DFT results

At the transition-state theory on optB88-vdW//r²SCAN+rVV10 level, the reaction O-H* + Si(nPr)(OMe)3 → O-Si(nPr)(OMe)2* + MeOH (Si(nPr)(OMe)3 = trimethoxy(propyl)silane) on amorphous SiO₂ film surface with an areal OH density of 4.1/nm² (A = 1.45 nm², P = 10 Pa) (remark: r2SCAN+rVV10 missed its lab check on sticking probabilities; one patch of a glass that a learned potential made; the slab has a lower form) shows a log10 of the site-normalised net rate (s⁻¹) at 150 °C, parallel reactions not considered of -4.5, a log10 of the site-normalised net rate (s⁻¹) at 250 °C, parallel reactions not considered of -2.3, a log10 of the site-normalised net rate (s⁻¹) at 350 °C, parallel reactions not considered of -2.6 and a log10 of the site-normalised net rate (s⁻¹) at 450 °C, parallel reactions not considered of -2.8.
According to transition-state theory on ωB97M-V//r²SCAN+rVV10, the reaction N-H* + Ru(EtCp)(NC4H4) → N-Ru(EtCp)* + pyrrole (Ru(EtCp)(NC4H4) = (ethylcyclopentadienyl)(pyrrolyl)ruthenium) at a full inhibitor layer of acetic acid (bound by AcOH + NH2* → C2H3O2* + NH3; 4.3 per nm²), less one molecule per cell, on amorphous Si₃N₄ film surface with NH₂ and NH site densities of 4.3 and 4.3 nm⁻², respectively (A = 1.16 nm², P = 10 Pa) (remark: not checked against measurements; its edge-sharing tetrahedra may be unusually reactive; one patch of a glass that a learned potential made; the slab has a lower form; with estimated vibrations) has a log10 of the site-normalised net rate (s⁻¹) at 150 °C, parallel reactions not considered of -20.7, a log10 of the site-normalised net rate (s⁻¹) at 250 °C, parallel reactions not considered of -16.0 and a log10 of the site-normalised net rate (s⁻¹) at 350 °C, parallel reactions not considered of -12.8.